{"compound": "indium gallium aluminum nitride (InGaAl₄N₆)", "space_group": "P3m1, trigonal", "method": "PET-MAD-S 1.6 (machine-learned potential)", "bulk elastic modulus [GPa]": 186}
{"compound": "hafnium tantalum nitride (Hf₃TaN₃)", "space_group": "R3m, rhombohedral", "method": "optB86b-vdW", "remark": "doubtful: it includes the strain energy of another functional's geometry", "formation energy from the elements [eV per atom]": -1.5}
{"compound": "indium aluminum phosphide (In₃AlP₄)", "space_group": "Pm, monoclinic", "method": "r²SCAN", "remark": "without LO-TO splitting", "ω_max(Γ) [1/cm]": 413}
{"compound": "W-Pt-Cu compound WPt₂Cu", "space_group": "P4/mmm, tetragonal", "method": "LDA", "remark": "without LO-TO splitting", "ω_max(Γ) [1/cm]": 231}
{"compound": "Ga3AlP2Sb2", "space_group": "Amm2", "method": "GGA-PBEsol", "atomic volume [Å³/atom]": 24}
{"compound": "lanthanum lutetium sulfide (La₃LuS₄)", "space_group": "Cmmm, orthorhombic", "method": "MS-B86bl", "average DOS within approximately ±0.2 eV of the Fermi level [states/eV per atom]": 0.489}
{"compound": "RbIrS2", "space_group": "R3m", "method": "PET-OMAD-S (machine-learned potential)", "formation energy from the elements [eV per atom]": -0.8}
{"compound": "O3-sodium cobalt oxide", "method": "GGA-PBEsol", "ω_max(Γ) of the simulation cell [1/cm]": 575.7}
{"compound": "calcium aluminum sulfide (Ca₃Al₂S₆)", "space_group": "R3, rhombohedral", "method": "r²SCAN", "mass per unit volume [g/cm^3]": 2.218, "⟨dNN⟩ [Å]": 2.371, "cell parameter a [Å]": 7.018, "lattice parameter c [Å]": 19.30, "first-shell ⟨d⟩ at the S site [Å]": 2.377}
{"compound": "Sr-Cd-Sn compound SrCdSn", "space_group": "P6₃mc, hexagonal", "method": "GGA-PBEsol", "atomic volume [Å³/atom]": 28}
{"compound": "MgCu₂Sr₂O₂Se₂", "space_group": "I4/mmm, tetragonal", "method": "r²SCAN", "remark": "without LO-TO splitting", "ω_max(Γ) [1/cm]": 549}
{"compound": "barium calcium oxide (BaCaO₂)", "space_group": "P6₃/mmc, hexagonal", "method": "HSE", "Debye temperature (elastic) [K]": 396.0}
{"compound": "In-Ti compound InTi₅", "space_group": "P-6m2, hexagonal", "system": "external pressure of 10 GPa", "method": "LDA", "atomic volume [Å³/atom]": 16}
{"compound": "Cs2MgC2O6", "space_group": "R-3m", "method": "r²SCAN", "remark": "doubtful: it relaxed to a cell whose proportions differ from the given one's by over 8%; without LO-TO splitting", "ω_max(Γ) [1/cm]": 1417}
{"compound": "rubidium rhodium hydride (Rb₃RhH₆)", "space_group": "Fm-3m, cubic", "system": "under uniaxial strain of -0.8% in the [110] direction", "method": "WC", "atomic volume [Å³/atom]": 16}
{"compound": "Hf-Ni-Al compound Hf₄NiAl", "space_group": "I422, tetragonal", "method": "MACE-MPA-0 (machine-learned potential)", "atomic volume [Å³/atom]": 19}